Simulation summary

formula, symmetry, method, result
L10 GaTi, P4/mmm, r2SCAN meta-GGA, calculated density 6.33 g/cm3; energy relative to the most stable decomposition products -18 meV atom⁻¹; cohesive energy 4.29 eV per atom; total DOS at the Fermi energy 0.61 per eV per atom
C2CrLa, P4/nmm, r2SCAN meta-GGA, calculated density 6.10 g/cm3; cohesive energy 5.71 eV per atom; total DOS at the Fermi energy 0.64 per eV per atom
GaMgY, Pnma, DFT (PBE), calculated density 4.40 g/cm3; energy relative to the most stable decomposition products 37 meV atom⁻¹; cohesive energy 3.25 eV per atom; total DOS at the Fermi energy 0.47 per eV per atom
As3Cu2KLa2, R-3m, r2SCAN meta-GGA, calculated density 5.59 g/cm3; cohesive energy 4.21 eV per atom; total DOS at the Fermi energy 0.098 per eV per atom
Nb6S8Tl, P-6, r2SCAN meta-GGA, calculated density 6.11 g/cm3; energy relative to the most stable decomposition products -5 meV atom⁻¹; cohesive energy 5.53 eV per atom; total DOS at the Fermi energy 0.20 per eV per atom
KTlSe2, I4/mcm, r2SCAN meta-GGA, calculated density 5.63 g/cm3; energy relative to the most stable decomposition products -38 meV atom⁻¹; cohesive energy 2.80 eV per atom
AlIr4Li2Ta, P4/mmm, DFT (PBE), calculated density 14.94 g/cm3; energy relative to the most stable decomposition products -21 meV atom⁻¹; cohesive energy 6.13 eV per atom; total DOS at the Fermi energy 0.32 per eV per atom
AgLiMgS2, Pbcn, DFT (PBE), calculated density 3.08 g/cm3; cohesive energy 3.29 eV per atom
Cs2LuInF6, Fm-3m, r2SCAN meta-GGA, calculated density 5.17 g/cm3; energy relative to the most stable decomposition products 74 meV atom⁻¹; cohesive energy 4.63 eV per atom
AgBBa2Se4, I-42m, DFT (PBE), calculated density 5.59 g/cm3; energy relative to the most stable decomposition products 167 meV atom⁻¹; cohesive energy 3.84 eV per atom
Ca3OPt, Pm-3m, DFT (PBE), calculated density 5.29 g/cm3; energy relative to the most stable decomposition products 128 meV atom⁻¹; cohesive energy 4.39 eV per atom; total DOS at the Fermi energy 0.40 per eV per atom
Li2Mn3V2F12, P312, DFT (PBE), calculated density 3.62 g/cm3; energy relative to the most stable decomposition products 122 meV atom⁻¹; cohesive energy 4.54 eV per atom